First-principles data

| Crystal | Symmetry | System | Method | Remark | Result | measured |
|---|---|---|---|---|---|---|
| W3MoSe4Te4 | P-6m2 | Ta substituting for Mo, 1 in 4 | r2SCAN+rVV10 | - | substitution energy E_sub -0.79 eV | - |
| orthorhombic Cu2SiTe3 | Fdd2 | - | PBEsol | without LO-TO splitting | highest-frequency Γ mode without LO–TO splitting 359 cm-1 | - |
| rhombohedral Y8P3Se4S | R-3m | - | PBEsol | - | electronic DOS in a window of about ±0.4 eV centered on the Fermi energy 0.336 states/eV per atom | - |
| rhombohedral Ga2Al3N4P | R3m | - | HSE06 | - | electronic DOS in a window of about ±0.4 eV centered on the Fermi energy 0.046 states/eV per atom | - |
| MnZnGa2 | P4/mmm | - | HSE06 | - | electronic DOS in a window of about ±0.4 eV centered on the Fermi energy 0.218 states/eV per atom; maximum site-projected spin moment 4.138 μ_B | - |
| orthorhombic Sc3InGaN5 | Imm2 | (010) slab, 9.0 Å slab | HISS | - | computed energy band gap 2.67 eV | - |
| SrAgBi | P63mc | (11-20) surface, 9.8 Å film | PBEsol | - | conduction band minimum below the vacuum level 3.51 eV | - |
| hexagonal FrPbCO3F | P-6m2 | - | PBEsol | - | average volume per atom 18.2 Å3/atom | - |
| triclinic NiTeO4 | P-1 | - | HSE06 | - | computed maximum bandgap in the neighbourhood of the Fermi energy 2.385 eV; computed electronic gap between occupied and empty levels 2.385 eV; maximum site-projected spin moment 1.748 μ_B | - |
| tetragonal NbVB | I4/mmm | (100) slab, 6.6 Å slab | PBEsol | - | surface energy γ 3.52 J m⁻² | - |
| cubic HfFeRhAl | F-43m | - | SevenNet-l3i5 (machine-learned potential) | - | isotropic aggregate VP 5.218 km s⁻¹; aggregate shear-wave velocity VS 2.310 km s⁻¹; elastic-constant Debye temperature TD 317.6 K | - |
| triclinic MgCdZn4S2Se4 | P1 | - | PBEsol | - | isotropic aggregate VP 4.479 km s⁻¹; aggregate shear-wave velocity VS 2.261 km s⁻¹; elastic-constant Debye temperature TD 266.6 K | - |
| orthorhombic In5P2AsSb2 | Imm2 | (100) slab, 8.7 Å slab | HISS | doubtful: it includes the strain energy of another functional's geometry | surface energy γ 0.55 J m⁻² | - |
| orthorhombic Au6Ag5Ge | Immm | neutral silver vacancy (VAg) (site 2 of 3), 36 atoms per supercell | N12 | - | electronic DOS in a window of about ±0.4 eV centered on the Fermi energy 0.306 states/eV per atom | - |
| 1T-TiS2 | P-3m1 | Rh substituting for Ti, 1 in 9 | SevenNet-l3i5+D3(BJ) (machine-learned potential) | - | substitution energy E_sub 3.35 eV | - |
| antiperovskite Sr3NBi | - | silicon at the nitrogen position (SiN), 1 in every 7 substituted | r2SCAN+rVV10 | doubtful | total spin moment per cell 0.185 μ_B; maximum site-projected spin moment 0.067 μ_B | - |
| orthorhombic MoP2 | Cmc2_1 | - | r2SCAN | - | electronic DOS in a window of about ±0.4 eV centered on the Fermi energy 0.164 states/eV per atom | - |
| tetragonal Ti2PdCu2 | P4/nmm | - | PBEsol | - | elastic constant C33 260.7 GPa; elastic constant C44 88.65 GPa; ν_VRH 0.327 | - |
| hcp Au | P63/mmc | (11-20) surface, 8.5 Å film | PBEsol | doubtful | surface energy γ 1.10 J m⁻² | Au (Fm-3m): mean surface energy 1.37 J/m² (in ultra high vacuum or helium) |
| triclinic Bi3Sb9Se10Cl2Te6 | P1 | far configuration | LDA | doubtful: it includes the strain energy of another functional's geometry | defect–defect interaction energy (negative if attractive) 0.042 eV | - |
| tetragonal AgCu15Al4 | P4/mmm | germanium at the aluminum position (GeAl) (site 2 of 2), Ge doping level: 25% | r2SCAN | - | electronic DOS in a window of about ±0.4 eV centered on the Fermi energy 0.282 states/eV per atom | - |
| NbPd2 | - | thin film exposing the (110) face, around 9 angstroms thick, outermost niobium swapped out for hafnium | PBEsol | - | electronic DOS in a window of about ±0.2 eV centered on the Fermi energy 0.611 states/eV per atom | - |
| La2Pt3Sn | P63/mmc | - | r2SCAN+SOC | - | electronic DOS in a window of about ±0.4 eV centered on the Fermi energy 0.655 states/eV per atom | - |
| tetragonal Mg3PtPd2 | P4/mmm | (110) slab, 12.7 Å slab | r2SCAN | - | WF 4.08 eV | - |